Computed values

We ran DD-r2SCANH on Mg4SSe3 (I-42m) and found that its calculated band gap is 4.74 eV.
We ran PBE0+SOC on Cd3ZnTe4 (R3m) and found that its calculated smallest direct gap is 1.843 eV.